Simulation summary

We ran r²SCAN+rVV10 on a free-standing (111) slab of monoclinic (P21/c) ZrO2 with 5 cation layers (each face losing 1 O per 49 Å² and gaining 2 Cl for every O lost) (remark: not checked against measurements) and found that its cation Bader charge averaged over cation layer 1 (layer 1 at the face with the higher vacuum level) is 2.62 e, its cation Bader charge averaged over cation layer 2 (layer 1 at the face with the higher vacuum level) is 2.67 e, its cation Bader charge averaged over cation layer 3 (layer 1 at the face with the higher vacuum level) is 2.67 e, its cation Bader charge averaged over cation layer 4 (layer 1 at the face with the higher vacuum level) is 2.67 e and its cation Bader charge averaged over cation layer 5 (layer 1 at the face with the higher vacuum level) is 2.63 e.
We ran r²SCAN+rVV10 on a free-standing (-111) film of 8 cation layers cut from monoclinic (P21/c) HfO2 (with 4 H2O taken up on each face per 44 Å² cell) (remark: not checked against measurements) and found that its average net cation charge from Bader analysis in cation layer 1 from the surface, mean of both surfaces is 2.66 e, its average net cation charge from Bader analysis in cation layer 2 from the surface, mean of both surfaces is 2.66 e, its average net cation charge from Bader analysis in cation layer 3 from the surface, mean of both surfaces is 2.66 e and its average net cation charge from Bader analysis in cation layer 4 from the surface, mean of both surfaces is 2.66 e.
We ran r²SCAN+rVV10 on an isolated slab with 8 metal-atom layers built from bulk ferroelectric Pca21 Hf0.5Zr0.5O2 in the (011) orientation (P ∥ c, alternating Hf/Zr planes, 5 H2O(ads)/37 Å² on each face) (remark: not checked against measurements) and found that its average cation Bader charge in cation layer 1 (counted from the positive polar surface) is 2.68 e, its average cation Bader charge in cation layer 2 (counted from the positive polar surface) is 2.68 e, its average cation Bader charge in cation layer 3 (counted from the positive polar surface) is 2.66 e, its average cation Bader charge in cation layer 4 (counted from the positive polar surface) is 2.67 e, its average cation Bader charge in cation layer 5 (counted from the positive polar surface) is 2.67 e and its average cation Bader charge in cation layer 6 (counted from the positive polar surface) is 2.67 e.